1. Ni7Fe10O24 (P3m1): r2SCAN (remark: the magnetic order is undecided) net spin moment 0.24 μB/atom
2. CoTi2WN5 (Cm): HSE06 (remark: the magnetic order is undecided) net spin moment 0.00 μB/atom
3. PbReO3 (Imma): r2SCAN net spin moment 0.00 μB/atom
4. Ni2Pd5Sb (I4/mmm): r2SCAN net spin moment 0.00 μB/atom
5. PdSi6 (P2_1/m): r2SCAN net spin moment 0.00 μB/atom
6. Mn3Cu2Be11 (Pm-3m): r2SCAN net spin moment 0.56 μB/atom
7. KFeO(CO3) (Pnma): r2SCAN+U net spin moment 0.00 μB/atom
8. CrRu2 (Cmcm): r2SCAN net spin moment 0.00 μB/atom
9. TaMnSi2 (Pbam): r2SCAN net spin moment 0.00 μB/atom
10. In2RuTaO8 (P2/c): r2SCAN net spin moment 0.00 μB/atom
11. NiGeRuO5 (P-1): r2SCAN+U net spin moment 0.25 μB/atom
12. LiSbBr4 (P2/m): r2SCAN+rVV10 net spin moment 0.00 μB/atom